{"formula": "In7P2As5", "sg": "R3m, #160", "case": "neutral In vacancy defect (site 2 of 7), 42-atom supercell, elemental reference states", "xc": "MACE-MPA-0 (machine-learned potential)", "defect formation energy [eV]": 2.56}